Simulation summary

Ba<sub>2</sub>H<sub>3</sub>NO<sub>6</sub> (P-62m), neutral missing Ba atom (v<sub>Ba</sub>), calculated in a cell of 24 atoms | DFT (PBEsol) | total spin moment per cell 2 μB | maximum local spin moment 0.229 μB